DFT results

Compound, Case, Theory, Remark, Result
(100) slab in vacuum with 7 cation layers cleaved from bulk rock-salt MgO (space group Fm-3m), "3×3, bare, 1 Ba for Mg per cell (79 Å²), dopants in the middle layers of the film", r²SCAN on r²SCAN+rVV10 geometries, not checked against measurements, solution energy (taking up rock-salt BaO and giving off rock-salt MgO) 5.718 eV per Ba; magnitude of the change on doping in the vacuum-level step 0.00 eV
free-standing (101) slab of tetragonal (P42/nmc) ZrO₂ with 6 cation layers, "orientation referred to a 3.6 Å × 3.6 Å × 5.2 Å cell, uncovered faces, each 45 Å² cell containing 1 Ba in place of central-layer Zr plus 1 O vacancy", one-shot HSE06 on r²SCAN+rVV10 orbitals and geometries, not checked against measurements; includes the doped film's leaving its phase, solution energy (taking up rock-salt BaO and giving off monoclinic ZrO2) 0.319 eV per Ba